[r2SCAN+rVV10 shifted to the HSE06 gap] C16H12ClFO2S (space group P-1): refractive index n (λ → ∞) = 1.90, optical permittivity ε_opt = 3.60, refractive index at a wavelength of 589 nm = 1.99, Δn (long-wavelength limit) = 0.568, birefringence at 589 nm = 0.724, Abbe no. = 11